Simulation summary

Within HSE06 on r²SCAN geometries, an O atom (bonded to 2 In and 1 Ga at 1.84 to 2.11 Å) in amorphous In-Ga oxide (In:Ga = 3:1) (defect-free, quenched sample 4) (remark: such values missed their lab check; a learned potential made the glass) is found to have a ¹⁷O C_Q of 4.98 MHz.
orthorhombic TaPd2 (space group #71) (r2SCAN-relaxed structure, a < b < c) was studied in PBEsol + Boltzmann transport with a constant mean free path (remark: not checked against measurements), where its three-axis-averaged transverse orbital Δρ/ρ(0) at Bℓ = 100 T nm (ℓ the mean free path) equals 0.45 %, its three-axis-averaged transverse orbital Δρ/ρ(0) at Bℓ = 1000 T nm (ℓ the mean free path) equals 17 %, its longitudinal orbital MR ratio [ρ(B) − ρ(0)]/ρ(0) at Bℓ = 100 T nm, three-axis mean equals 0.42 % and its longitudinal orbital MR ratio [ρ(B) − ρ(0)]/ρ(0) at Bℓ = 1000 T nm, three-axis mean equals 15 %.
A C atom (bonded to 2 H and 2 C; one of 2 alike) of intact adsorbed BuOH on Ru(0001), with a quarter layer of O in hcp hollows (2×2) (coverage 0.99 per nm²) was studied in PBEsol ΔSCF on r²SCAN+rVV10 geometries (remark: its lab check passed, but had no case like this; the hole is probably overscreened in this small cell), where its C 1s core-level binding energy (CLBE, Fermi-level reference, aligned to one measured peak) equals 284.56 eV.
Within ωB97M-V//r²SCAN+rVV10, MoO2Cl2 on Si(111) terminated by one H atom per surface Si atom (coverage 0.87 per nm², reacted: split into MoOCl2 (on H and Si) and O (on Si), 1 Mo-O bond opened) (remark: not checked against measurements; other products may be lower) is found to have an adsorption energy with surface reaction, referenced to the gas-phase molecule (exothermic negative) of -1.08 eV.
Within optB88-vdW//r²SCAN+rVV10, bis(ethylcyclopentadienyl)ruthenium adsorbed on a full inhibitor layer of butylamine (bound by BuNH2 → C4H10N* + ½ H2; 5.6 per nm²) on clean TiN(100) (A = 1.78 nm² per cell) (remark: not checked against measurements; its electronic state is in doubt) is found to have an E_ads of the molecule (negative = bound) of -0.65 eV.
the gas-phase reaction FeCpMe(CO)2 → FeMe(CO)2 + Cp was studied in a collision-limit estimate on CCSD(T)//PBE0-D3(BJ) (remark: not checked against measurements; a ground state's spin is unsure; a large T1 diagnostic), where its log10(k∞,max/s⁻¹) at 200 °C equals -25.4, its log10(k∞,max/s⁻¹) at 300 °C equals -17.0 and its log10(k∞,max/s⁻¹) at 400 °C equals -11.1.
The reaction OH* + triazole → C2H2N3* + H2O (triazole = 1,2,4-triazole) on a-SiO2 slab with 4.1 surface OH per nm² (A = 1.45 nm² per cell) was studied in ωB97M-V//r²SCAN+rVV10 with a CCSD(T) cluster correction (remark: r2SCAN+rVV10 missed its lab check on barriers; one patch of a glass that a learned potential made; the slab has a lower form), where its energy of the transition state with respect to the separated reactants equals 0.23 eV.
Within ωB97M-V//ωB97X-D3(BJ), the gas-phase ligand exchange SiF4 + Si2H6 → SiHF3 + SiH3SiH2F (remark: not checked against measurements) is found to have a 298 K activation enthalpy for the singlet channel measured from the separated-reactant asymptote of 166.3 kJ/mol.
Within r²SCAN-D4//ωB97X-D3(BJ), the gas-phase DEA reaction SiHBr3 + e⁻ → SiHBr2⁻ + Br (remark: not checked against measurements) is found to have a 0 K thermochemical threshold energy of 1.43 eV.
Si(i) in zinc blende SiGe (chemically ordered alloy, total spin moment of 1 μ_B in the +1 charge state and 0 μ_B in the 0 charge state) was studied in DD-r²SCAN + one-dimensional multiphonon theory with HSE06 coupling (remark: one charge is never the lowest (negative U); one vibration describes it poorly; the carrier changes its orbital on the way; such values missed their lab check badly, and real capture can be far faster), where its direct non-radiative multiphonon capture cross-section for holes at 300 K, defect initially in charge state 0 equals 6.2e-15 cm².
Within optB88-vdW//r²SCAN+rVV10, (cyclopentadienyl)tris(dimethylamido)hafnium adsorbed on a full inhibitor layer of benzenethiol (bound by PhSH → C6H5* + S* + ½ H2; 2.0 per nm²) on clean W(110) (A = 1.48 nm² per cell) (remark: not checked against measurements) is found to have an E_ads of the molecule (negative = bound) of -1.16 eV.
A Cl atom (in BCl2; bonded to B, and to Ir of the surface) of the adsorbed product of the step BCl3 → BCl2* + Cl* on clean Ir(111) (adsorbate coverage of 0.98 per nm²) was studied in PBEsol ΔSCF on r²SCAN+rVV10 geometries (remark: not checked against measurements; the product may have lower forms), where its Cl 2p3/2 core-level shift (CLS) from Cl bound to B in gas-phase BCl3 after conversion to the vacuum scale by adding the adsorbate-free surface's work function equals -2.53 eV.
A Ga atom (neighbours O at 1.85, 1.86, 1.86 and 1.93 Å; nearest metal In at 3.05 Å; 2.41 Å from the defect) at an O vacancy (charge +2; the missing O was bonded to 1 In and 2 Ga; nearest metals Ga at 2.1 Å, In at 2.2 Å, Ga at 2.4 Å, Zn at 3.0 Å and Ga at 3.0 Å) in InGaZnO4 (amorphous, quench rate = 270 K/ps) was studied in HSE06 ΔSCF on r²SCAN geometries (remark: not checked against measurements; a learned potential made the glass; includes a lasting rearrangement of the glass; without the cell's charged background, about 0.2 eV higher per unit of positive charge), where its gallium 2p core-level binding energy minus its mean value in the film without defects equals 0.52 eV.
transfer of CO from adsorbed Mo(CO) to the Mo(321) surface, leaving a Mo adatom was studied in harmonic transition-state theory on optB88-vdW//rev-vdW-DF2 (remark: the same calculation in rev-vdW-DF2 missed its lab check on barriers), where its log10(k_f/s⁻¹) at 200 °C equals 9.5, its log10(k_f/s⁻¹) at 300 °C equals 10.2, its log10(k_f/s⁻¹) at 400 °C equals 10.7 and its log10 of the reverse rate coefficient in s⁻¹ per surface site at 300 °C, for unit coverages of the reacting species equals 10.9.
the pre-reactive complex for the protonolysis reaction SiH2Cl2 + HN(CH3)2 → SiHCl2N(CH3)2 + H2 in the gas phase (spin multiplicity 1) was studied in PBE0-D3(BJ)//ωB97X-D3(BJ) (remark: not checked against measurements), where its 298 K enthalpy referenced to the isolated reactants equals -39.2 kJ/mol.
Within r²SCAN on r²SCAN+rVV10 geometries, a polar o-phase (Pca21) HfO2 (101) film with 8 layers of metal ions and vacuum on both sides (bulk P along [001], HF surface density of 3 per 36 Å² on each of the two faces) (remark: not checked against measurements) is found to have an energy of the parent bulk crystal relative to the bulk monoclinic (P21/c) phase of 61.7 meV per cation.
Within r²SCAN + T-matrix and Boltzmann transport, Al(In) in bixbyite indium oxide (In position of site symmetry S6, charge state 0, defect density 1E20/cm³) (remark: this method missed its lab check) is found to have an average phonon-defect scattering rate at 0.5 THz of 0.014 ns⁻¹, an average phonon-defect scattering rate at 1 THz of 0.22 ns⁻¹, an average phonon-defect scattering rate at 1.5 THz of 1.1 ns⁻¹, an average phonon-defect scattering rate at 2 THz of 3.7 ns⁻¹, an average phonon-defect scattering rate at 3 THz of 29 ns⁻¹ and an average phonon-defect scattering rate at 4 THz of 34 ns⁻¹.
Within PBE0-D3(BJ), the gas-phase reaction Mo(OiPr)6 → MoH(OiPr)5 + Me2CO is found to have a magnitude of the imaginary vibrational frequency at the first-order saddle point of 196 cm-1, a C···H separation in the TS structure for the bond undergoing scission of 1.811 Å, a Mo···O separation in the TS structure for the bond undergoing scission of 2.479 Å and an interatomic distance between molybdenum and hydrogen in the transition state, for the bond that forms of 1.708 Å.
the gas-phase reaction WO2Br2 + SiH4 → WO2HBr + SiH3Br was studied in transition-state theory on r²SCAN-D4//PBE0-D3(BJ) (remark: not checked against measurements), where its log10 of the rate per molecule in s⁻¹ at a co-reactant partial pressure of 100 Pa and 200 °C equals -8.9, its log10 of the rate per molecule in s⁻¹ at a co-reactant partial pressure of 100 Pa and 300 °C equals -6.8 and its log10 of the rate per molecule in s⁻¹ at a co-reactant partial pressure of 100 Pa and 400 °C equals -5.4.
Within RPBE//rev-vdW-DF2, I transfer from adsorbed SiH2I to the Ni/Si-terminated NiSi(010) surface (unit cell with b < a < c) to give SiH2* and I* (remark: not checked against measurements) is found to have an energy change of the surface reaction, each species adsorbed on its own of -0.76 eV.
Within r²SCAN ΔSCF on r²SCAN+rVV10 geometries, an O atom (bonded to 3 Ge of the surface) of reacted O3 (split into O (on Ge) and O2 (on Ge)) on clean Ge(100)-p(2×2) with buckled dimers (adsorbate coverage of 0.78 per nm²) (remark: other products may be lower) is found to have a binding energy E_b of the oxygen 1s level with respect to the vacuum level of the surface without adsorbates (calibrated to one measured line) of 535.75 eV.
Within HSE06 (relaxed in HSE06), one excess H2O in molecular or dissociated (2 OH) form in a-InGaZnO (In/Ga/Zn = 3/2/1) (at a site beside a void where it rests at charge 0 as two hydroxyls, with O bonded to In at 2.19 Å, In at 2.27 Å, In at 2.38 Å, and O bonded to Ga at 1.96 Å, Ga at 2.02 Å, Fermi level at the conduction band minimum, against water vapour) (remark: a learned potential made the glass; not checked against measurements, and a related check on crystals missed; without dispersion; one site in one model) is found to have an E_form, charge state 0 of -0.22 eV.
the gas-phase dissociative ionization e⁻ + CF3CH=CF2 → CF2=CH⁺ + CF3 + 2 e⁻ (parent molecule: 1,1,3,3,3-pentafluoropropene) was studied in CCSD(T)//ωB97X-D3(BJ) (remark: a ground state's spin is unsure), where its 0 K thermochemical threshold energy equals 15.09 eV.
The reaction SiH2* → SiH* + H* (decomposition of an adsorbed fragment; the group's H moves to a surface Si atom that is bonded to its site) bridging neighbouring atoms of two dimers in one row (Si and Si) on otherwise clean Si(001)-2×1, with one C atom in the nearest like top site that isn't bonded to the site (2.36 nm² cell) was studied in HSE06-D3(BJ)//r²SCAN+rVV10 (remark: not checked against measurements), where its best-site reaction energy to the product, among the sites sampled equals -0.47 eV.